Computed values

When LaZn4Ga2 (Cmmm) (at p = 5 GPa) is calculated with DFT (PBEsol), the bulk modulus B is 106 GPa.

We ran PET-OMAD-S (machine-learned potential) on InZr4SnN4 (Cm) and found that its bulk modulus B is 122 GPa.

We ran BEEF-vdW on bcc niobium metal and found that its bulk modulus B is 168 GPa. In experiments on Nb (Im-3m), the bulk modulus is 169 GPa (bcc).

When FeCu3Ni3 (R3m) is calculated with PET-OMat-S (machine-learned potential), the bulk modulus B is 164 GPa.